At the HSE06 level, a Si atom (bonded to 3 C at 1.86 to 1.88 Å; 2.7 Å from the defect's centre; 0.9 Å into the 4H-SiC from the interface at the Si face (0001) of 4H-SiC) at interstitial H (charge 0; spin moment 1 μB; 1.2 Å into the amorphous SiO2 from the interface at the Si face (0001) of 4H-SiC) in a stack of SiO2/4H-SiC structure with polar interfaces (remark: one small model of the interface) shows a ground-state IAO charge of Si of 0.76 e.
At the HSE06 level, a Si atom (bonded to 2 Si at 2.31 to 2.35 Å and 1 Ge at 2.40 Å; 2.4 Å from the defect's centre; 1.7 Å into the Si0.75Ge0.25 from the Si0.75Ge0.25/SiO2 interface at the channel's upper face) at a Si vacancy with added 3 H (charge -1; 3.2 Å into the Si0.75Ge0.25 from the Si0.75Ge0.25/SiO2 interface at the channel's upper face) in a stack of HfO2 with an interfacial layer of SiO2 on Si0.75Ge0.25(001) strained to match silicon (remark: one small model of the interface; the alloy is an ordered stand-in) shows a ground-state IAO charge of Si of -0.34 e.
According to HSE06, a Si atom (bonded to 4 O at 1.53 to 1.69 Å; 1.5 Å from the defect's centre; 8.0 Å into the amorphous SiO2 from the other interface) at an O dangling bond (backed by one Si) (charge -1; 7.5 Å into the amorphous SiO2 from the interface) in a stack of atomistic model 4 of SiO2 on the (001) surface of silicon (remark: one small model of the interface) has a ground-state IAO charge of Si of 1.71 e.
According to HSE06, a Si atom (bonded to 3 O at 1.54 to 1.57 Å; 2.4 Å from the defect's centre; 2.3 Å into the amorphous SiO2 from the interface at the Ga face (0001) of GaN) at an O vacancy (charge +2; 0.7 Å into the amorphous SiO2 from the interface at the Ga face (0001) of GaN) in a stack of SiO2 on polar GaN surfaces (remark: one small model of the interface) has a ground-state IAO charge of Si of 1.84 e.
At the HSE06 level, a Si atom (bonded to 3 Si at 2.34 to 2.40 Å and 1 Al at 2.38 Å; bonded to the added Al; 1.7 Å into the Si from the Si/SiO2 interface at the channel's upper face) at a Si dangling bond (backed by two Si and one O) with Al in place of the Si (charge 0; 0.7 Å into the Si from the Si/SiO2 interface at the channel's upper face) in a stack of HfO2/SiO2 bilayer on (001) silicon (remark: one small model of the interface) shows a ground-state IAO charge of Si of -0.27 e.
At the HSE06 level, a Si atom (bonded to 3 Si at 2.34 to 2.43 Å; 2.2 Å from the defect's centre; 5.2 Å into the Si from the interface) at a Si vacancy (charge 0; 3.8 Å into the Si from the interface) in a stack of Si3N4 on (001)-oriented Si (remark: one small model of the interface; atoms move off their sites) shows a ground-state IAO charge of Si of -0.05 e.